Simulation summary

Within r2SCAN meta-GGA, an O vacancy (charge +1; the missing O was bonded to 1 In, 1 Ga and 1 Zn; nearest metals Ga at 1.9 Å, Zn at 2.3 Å, In at 2.5 Å, Zn at 3.2 Å and In at 3.4 Å) in amorphous InGaZnO4 (remark: not checked against measurements; a learned potential made the glass; it may ionize in a larger cell; this form is never the stable one in HSE06) is found to have an RMS field spread σB of the whole In, Ga and H EPR hyperfine pattern about its center of gravity of 87.6 mT, a root-mean-square width of the entire electron spin resonance spectrum arising from indium, gallium and hydrogen hyperfine interactions (neglecting the nucleus that broadens it most) of 46.8 mT and a fractional spin participation ratio in a supercell of approximately 170 atoms of 0.046.